DFT results

Q: What does PBE give for rhombohedral AlSc₃O₆ in R3 (+3% uniaxial strain along [0001], other dimensions held) (remark: doubtful)?
A: The hole effective mass (harmonic mean over directions) is 2.267 m0.

Task: estimate the PBE+D3(BJ) result for trigonal VI₂ in P-3m1.
Answer: hole effective mass (harmonic mean over directions) 1.549 m0, G_H 13.40 GPa, Young's modulus E in the Hill approximation 33.62 GPa, elastic stiffness constant C11 63.84 GPa, elastic stiffness constant C12 17.10 GPa and elastic stiffness constant C13 10.33 GPa

Task: estimate the PBE result for tetragonal SrCaTi₂O₆ in P4/mmm (remark: doubtful).
Answer: hole effective mass (harmonic mean over directions) 1.179 m0

Q: What does PBEsol give for rhombohedral La₂FeAlO₆ in R-3 (+1.2% uniaxial strain along [1-100]) (remark: doubtful)?
A: The hole effective mass (harmonic mean over directions) is 1.760 m0.

Q: What does BLYP give for monoclinic Li₂AgH₃ in C2/m?
A: The hole effective mass (harmonic mean over directions) is 0.224 m0.

Task: estimate the PBEsol result for ZnSiO3 in Ibam.
Answer: hole effective mass (harmonic mean over directions) 1.633 m0

Task: estimate the optB88-vdW result for KSrZrNbO6 in F-43m (remark: doubtful).
Answer: hole effective mass (harmonic mean over directions) 1.396 m0

Q: What does PBE+D3(BJ) give for trigonal InAl₂P₃ in P3m1 (+3.6% shear strain between [0001] and [1-100])?
A: The hole effective mass (harmonic mean over directions) is 0.301 m0.

Q: What does PBEsol give for orthorhombic Hf₃SiO₈ in Fmm2 (on the lattice of Hf3TiO8)?
A: The hole effective mass (harmonic mean over directions) is 2.093 m0.

Q: What does RPBE give for rhombohedral MgCdSnGeO₆ in R3 (+2% uniaxial strain along [1-100], other dimensions held)?
A: The hole effective mass (harmonic mean over directions) is 2.091 m0.

Q: What does PBE give for trigonal HfZrSiO₆ in P3m1 (remark: doubtful)?
A: The hole effective mass (harmonic mean over directions) is 1.373 m0.

Q: What does PBE+D3(BJ) give for rhombohedral SbAlSe₂Te in R3m (remark: doubtful: the gap is so narrow that the bands may be inverted)?
A: The hole effective mass (harmonic mean over directions) is 0.228 m0.

Task: estimate the PBEsol result for monoclinic CdSnGe₂O₇ in C2 (-1% uniaxial strain along [100]).
Answer: hole effective mass (harmonic mean over directions) 2.390 m0, E_strain 0.558 meV atom⁻¹ and σ (uniaxial, tension positive) -1.263 GPa

Task: estimate the GLLB-SC result for vacancy-ordered double perovskite Cs2TeCl6 in Fm-3m (-1% biaxial strain in the (001) plane) (remark: doubtful).
Answer: hole effective mass (harmonic mean over directions) 2.382 m0

Q: What does GFN1-xTB (tight binding) give for TiO₂(B) (-3% uniaxial strain along [010], other dimensions held)?
A: The hole effective mass (harmonic mean over directions) is 2.752 m0, the E_strain is 7.884 meV atom⁻¹ and the σ (uniaxial, tension positive) is -8.377 GPa.
Experimentally, unstrained TiO2 (anatase, I41/amd) has a hole mass of 0.8 m_e.

Q: What does LDA give for orthorhombic SrTiO₃ in Imma (-1.6% biaxial strain in the (001) plane)?
A: The hole effective mass (harmonic mean over directions) is 1.411 m0, the E_strain is 7.231 meV atom⁻¹ and the mean in-plane normal stress in the tension-positive convention is -6.420 GPa.

Task: estimate the r2SCAN result for Zr3TiO8 in Amm2 (at 8 GPa) (remark: doubtful).
Answer: hole effective mass (harmonic mean over directions) 1.709 m0

Q: What does LDA give for inverse spinel Zn₂SnO₄ in Imma (remark: doubtful)?
A: The hole effective mass (harmonic mean over directions) is 2.333 m0.

Q: What does PBEsol give for monoclinic SnGeSi₂O₈ in C2?
A: The hole effective mass (harmonic mean over directions) is 3.362 m0.

Q: What does PBE give for double perovskite Cs₂NaBiI₆ (+0.75% biaxial strain in the (111) plane) (remark: doubtful)?
A: The hole effective mass (harmonic mean over directions) is 1.074 m0.

Q: What does LDA give for In3AlP2As2 in Cm (+1.5% biaxial strain in the (100) plane)?
A: The hole effective mass (harmonic mean over directions) is 0.089 m0, the E_strain is 4.881 meV atom⁻¹ and the mean in-plane normal stress in the tension-positive convention is 2.061 GPa.

Q: What does mBJ give for orthorhombic ScPb₂TaO₆ in Amm2?
A: The hole effective mass (harmonic mean over directions) is 0.723 m0.

Q: What does PBEsol give for Hf3ZrO8 in P-4m2 (at 12 GPa)?
A: The hole effective mass (harmonic mean over directions) is 1.114 m0.

Q: What does PBEsol give for Si2GeO6 in C2 (-1% biaxial strain in the (001) plane) (remark: doubtful)?
A: The hole effective mass (harmonic mean over directions) is 3.528 m0.